DFT results

- TiRePd5Cu (Immm, No. 71): BEEF-vdW (remark: doubtful: it includes the strain energy of another functional's geometry) excess enthalpy over a mechanical mixture of I4/mmm Ti2Pd5Cu and I4/mmm Re2Pd5Cu -4.186 meV per atom